An As atom occupying an O lattice site in monoclinic ZrO2 (#14) (charge +2, spin 1/2, on the O site with 3 Zr at a mean 2.09 Å, about C1 symmetry, nucleus: Zr with 6 O at 2.05 to 2.21 Å and 1 As at 2.58 Å, 2.58 Å from the atom with the most spin) was studied in HSE06 (remark: this charge is never the stable one; the isotropic part is numerically unsure by about 3 MHz; the isotropic part lacks core polarization), where its principal ⁹¹Zr hyperfine value (smallest in size) equals -0.22 MHz, its principal ⁹¹Zr hyperfine value (middle in size) equals -2.29 MHz and its principal ⁹¹Zr hyperfine value (largest in size) equals -18.0 MHz.